DFT results

Calculations on orthorhombic beryllium silicon nitride (#33) (temperature: 300, bands: hse06, carriers: holes, doping: 19) with strained cells' stresses (r2SCAN) yield an input longitudinal modulus for the AMSET calculation of 486 GPa.
Calculations on LaY3Rh3PtSbTe3 (#160) (temperature: 600, bands: hse06, carriers: holes, doping: 19) with strained cells' stresses (r2SCAN+rVV10) yield an input longitudinal modulus for the AMSET calculation of 163 GPa.
With strained cells' stresses (r2SCAN), we obtain for BaZn2N2 (I41/amd) (temperature: 600, bands: hse06, carriers: holes, doping: 19) an input longitudinal modulus for the AMSET calculation of 102 GPa.
With strained cells' stresses (r2SCAN+rVV10), we obtain for ordered SiTe0.5S0.5 (#1) (temperature: 900, bands: hse06, carriers: holes, doping: 19) an input longitudinal modulus for the AMSET calculation of 47 GPa.
With strained cells' stresses (r2SCAN), we obtain for Cu2ZnSiTe4 (I-4) (temperature: 600, bands: hse06, carriers: holes, doping: 19) an input longitudinal modulus for the AMSET calculation of 94 GPa.
Calculations on AuAsTe (#15) (temperature: 600, bands: hse06, carriers: holes, doping: 19) with strained cells' stresses (r2SCAN+rVV10) yield an input longitudinal modulus for the AMSET calculation of 67 GPa.
With strained cells' stresses (r2SCAN), we obtain for TiAuIn (#216) (temperature: 300, bands: hse06, carriers: holes, doping: 19) an input longitudinal modulus for the AMSET calculation of 181 GPa.
Calculations on Bi3ScS6 (#148) with strained cells' stresses (r2SCAN+rVV10) yield an input longitudinal modulus for the AMSET calculation of 77 GPa.
Calculations on TlAgCd2Te4 (#31) (temperature: 300, bands: hse06, carriers: electrons, doping: 19) with strained cells' stresses (r2SCAN+rVV10) yield an input longitudinal modulus for the AMSET calculation of 57 GPa.
With strained cells' stresses (r2SCAN), we obtain for Cu3TaTe2Se2 (Cmm2) (temperature: 900, bands: hse06, carriers: electrons, doping: 19) an input longitudinal modulus for the AMSET calculation of 68 GPa.
Calculations on GeSiBr (#194) (temperature: 300, bands: hse06, carriers: electrons, doping: 19) with strained cells' stresses (r2SCAN+rVV10) yield an input longitudinal modulus for the AMSET calculation of 65 GPa.
Calculations on LiMoO2 (P-1) (temperature: 900, bands: hse06, carriers: holes, doping: 19) with strained cells' stresses (r2SCAN) yield an input longitudinal modulus for the AMSET calculation of 304 GPa.
With strained cells' stresses (r2SCAN), we obtain for Pb5Bi4Sn2Te13 (#2) (temperature: 600, bands: hse06, carriers: electrons, doping: 19) an input longitudinal modulus for the AMSET calculation of 54 GPa.
With strained cells' stresses (r2SCAN), we obtain for InRhS3 (#141) (temperature: 600, bands: hse06, carriers: electrons, doping: 19) an input longitudinal modulus for the AMSET calculation of 120 GPa.
Calculations on KInSiTe4 (#23) (temperature: 900, bands: hse06, carriers: electrons, doping: 19) with strained cells' stresses (r2SCAN) yield an input longitudinal modulus for the AMSET calculation of 23 GPa.
Calculations on Se8S (#5) with strained cells' stresses (r2SCAN+rVV10) yield an input longitudinal modulus for the AMSET calculation of 35 GPa.